| crystal | space group | case | functional | remark | result |
|---|---|---|---|---|---|
| Fe5PtPd4 | P4/mmm, No. 123 | palladium-site lithium (Li_{Pd}) (site 1 of 2), dopant: Li, 12.5% | r²SCAN | - | density of states within about 0.4 eV of the Fermi level 0.648 states/eV per atom; spin polarisation near the Fermi level -60.04 %; net spin moment of the cell 34.27 μB; largest spin moment on one atom 3.269 μB |
| Sc3Ir2Sn | P4/mmm, No. 123 | - | GGA-PBEsol | - | elastic constant C33 163.6 GPa; elastic constant C44 43.70 GPa; Poisson's ratio (Hill average) 0.298; longitudinal speed of sound in a polycrystal 4.405 km/s; transverse speed of sound in a polycrystal 2.362 km/s; elastic Debye temperature 298.1 K |
| (100)-oriented HgSn3SbAs surface | P2_1/m, No. 11 | film 8.7 angstroms in thickness | HSE | - | calculated band gap 0.00 eV |
| Ba2NiOsO6 | Fm-3m, No. 225 | oxygen-site nitrogen (N_{O}), substituted fraction x = 1/24 | HSE | - | net spin moment of the cell 15 μB; largest spin moment on one atom 1.781 μB |
| wolframite indium orthoniobate | - | niobium-site molybdenum (Mo_{Nb}), substituted fraction x = 1/4 | BLYP | doubtful: it includes the strain energy of another functional's geometry | substitution energy 3.15 eV |
| (010)-oriented TeSe surface | P2_12_12_1, No. 19 | film 16.4 angstroms in thickness | GGA-PBEsol | - | work function 4.88 eV |
| Ga3S4 | I4_1/amd, No. 141 | gallium-site zinc (Zn_{Ga}) (4-fold site), substituted fraction x = 1/12 | r²SCAN | - | substitution energy -1.15 eV |
| AuAg4 | I4/mmm | - | r²SCAN | - | lattice constant a 2.882 Å; lattice constant c 20.83 Å; density 12.06 g/cm³; mean distance to the nearest neighbour 2.882 Å; shortest distance between two atoms 2.882 Å |
| Si6C5Ge | C222 | neutral C vacancy (site 2 of 3), 72-atom cell | r²SCAN | - | calculated widest gap near the Fermi level 0.227 eV; calculated gap between filled and empty levels 0.227 eV |
| (11-20)-oriented TiTa2NbMo4 surface | R-3m, No. 166 | film 9.0 angstroms in thickness | HSE | doubtful: it includes the strain energy of another functional's geometry | surface energy 2.71 J/m² |
| Nb4Co3 | P6/mmm, No. 191 | - | HSE | - | volume 14.2 Å³ per atom |
| K3NbSe2Te2 | Fmm2, No. 42 | - | r2SCAN+D3(BJ) | - | volume 35.1 Å³ per atom |
| CaZnGe | P63/mmc | - | r2SCAN+SOC | - | density of states within about 0.2 eV of the Fermi level 0.193 states/eV per atom |
| Sc5SbBi4 | Immm, No. 71 | neutral scandium vacancy (V_{Sc}) (site 2 of 3), 30-site supercell | r²SCAN | - | mean outward shift of the defect site's first shell of neighbours -0.061 Å; largest shift of a host atom 0.067 Å |
| Cd2Zn4STe5 | P1, No. 1 | neutral cadmium vacancy (V_{Cd}) (next to 1 S and 3 Te), 24-site supercell | GGA-PBEsol | - | mean outward shift of the defect site's first shell of neighbours -0.241 Å; largest shift of a host atom 0.369 Å |
| VZn2Ga | P4/mmm | neutral V-on-Zn antisite, 32-atom cell | GGA-PBEsol | - | density of states within about 0.4 eV of the Fermi level 0.458 states/eV per atom |